compound & case & functional & remark & result \\
\hline
a-SiO$_{2}$ with 4.1 F atoms/nm² & etch step (*O)2SiF2 + CHF3(g) → (*O)SiF3 + *OCHF2 (CHF3 breaking the Si-O back bond), attack on the 1.61 Å bond of the Si with pre-reaction bonds to F (1.56, 1.58 Å) and O (1.60, 1.61 Å), in a cell of 1.45 nm² & HSE06-D3(BJ)//r2SCAN+rVV10 with a ωB97M-V cluster correction & r2SCAN+rVV10 missed its lab check on barriers; one patch of a glass that a learned potential made; one site of one small amorphous model; the surface is metastable, as it has a lower form & barrier height ΔE‡ above the adsorbed pre-reaction complex 2.65 eV; E(TS) − E(separated reactants) 2.38 eV; backward activation energy E$_{a}$,b 2.49 eV; overall energy barrier (largest rise from any state to a later one) 2.65 eV \\
otherwise hydrogen-covered silicon (001)-(2×1) surface & reaction Cl* + H* → HCl(g) (recombinative desorption) with one atom from each of two neighbouring top atoms that aren't dimerised (GeH-Cl and GeH-H), surface cell area 2.36 nm² & HSE06-D3(BJ)//r2SCAN+rVV10 & r2SCAN+rVV10 missed its lab check on barriers; a higher saddle may lie on the way; a lower path may exist; the surface rearranged as it relaxed & activation energy E$_{a}$ 1.76 eV; activation energy of the reverse reaction starting from the adsorbed products 1.47 eV \\
amorphous Ta$_{2}$O$_{5}$ surface bearing 4.7 OH groups per nm² & reaction O-H* + Ru(EtCp)(NC4H4) → O-Ru(NC4H4)* + EtCpH (Ru(EtCp)(NC4H4) = (ethylcyclopentadienyl)(pyrrolyl)ruthenium), 1.27 nm² surface unit cell & ωB97M-V//r2SCAN+rVV10 & r2SCAN+rVV10 missed its lab check on barriers; one patch of a glass that a learned potential made; the slab has a lower form & barrier height measured from the adsorbed state 2.51 eV; apparent barrier (transition state vs. separated reactants) 0.42 eV \\
Cl-covered Si(001)-2×1 & reaction SiH4(g) + Cl* → SiH3* + HCl(g) (exchange with a surface group; the two bonds swap partners) at a surface Ge atom next to Ge, 2.36 nm² cell & HSE06-D3(BJ)//r2SCAN+rVV10 & not checked against measurements; other bonds change too & ΔE‡ (from the adsorbed state) 1.57 eV; apparent activation energy (TS relative to the separated reactants) 1.39 eV; activation energy of the reverse reaction starting from the adsorbed products 1.20 eV \\
amorphous Si3N4 with 4.3 NH2 and 4.3 NH per nm² & reaction N-H* + SiMe3(NMe2) → N-SiMe3* + HNMe2 (SiMe3(NMe2) = (dimethylamino)trimethylsilane), 1.16 nm² cell & optB88-vdW//r2SCAN+rVV10 & r2SCAN+rVV10 missed its lab check on barriers; its edge-sharing tetrahedra may be unusually reactive; one patch of a glass that a learned potential made; the slab has a lower form & barrier height measured from the adsorbed state 1.37 eV; apparent barrier (transition state vs. separated reactants) 0.52 eV \\
bare α-Al2O3(0001) & reaction CCTBA → CO* + C11H10Co2O5* (dissociative adsorption), 1.37 nm² cell & rev-vdW-DF2//r2SCAN+rVV10 & r2SCAN+rVV10 missed its lab check on barriers; a lower path may exist; a more strongly bound state lies off this path & ΔE‡ (from the adsorbed state) 1.75 eV; overall energy barrier (largest rise from any state to a later one) 1.75 eV \\
hydroxylated monoclinic HfO$_{2}$(-111) with 2.3 terminal and 2.3 bridging OH/nm² & reaction O-H* + Ti(OiPr)4 → O-Ti(OiPr)3* + iPrOH (first ligand exchange), surface cell area 1.31 nm² & RPBE//r2SCAN+rVV10 & r2SCAN+rVV10 missed its lab check on barriers & ΔE‡ (from the adsorbed state) 0.70 eV; apparent activation energy (TS relative to the separated reactants) 1.11 eV; activation energy of the reverse reaction starting from the adsorbed products 0.17 eV \\
clean TiN (100) facet & reaction TiCl4 → TiCl3* + Cl*, 1.16 nm² surface unit cell & rev-vdW-DF2//r2SCAN+rVV10 & r2SCAN+rVV10 missed its lab check on barriers; a structure isn't fully relaxed; the path was followed in a higher electronic state & barrier height measured from the adsorbed state 1.23 eV; apparent barrier (transition state vs. separated reactants) -2.61 eV \\
clean Mo(110) surface & reaction Et2S → C2H5S* + C2H5* (Et2S = diethyl sulfide), 1.12 nm² surface unit cell & optB88-vdW//r2SCAN+rVV10 & r2SCAN+rVV10 missed its lab check on barriers & barrier height measured from the adsorbed state 0.80 eV; apparent barrier (transition state vs. separated reactants) -1.30 eV \\